First-principles data

Compound, Space group, Case, Theory, E − E(P-6m2 ordering) [meV/atom]
ordered Hf0.5Ti1.5Sn, "P-3m1, No. 164", "P-3m1 ordering, 57% unlike pairs", RPA@r2SCAN, -73.53